crystal & space group & case & method & remark & highest phonon wavenumber at q = 0 (without LO–TO splitting) [cm⁻¹] \\
\hline
TiSe2 & Pbcn, #60 & (001) in-plane biaxial strain of -2.4% & PET-OMAD-S (machine-learned potential) & without LO-TO splitting & 314 \\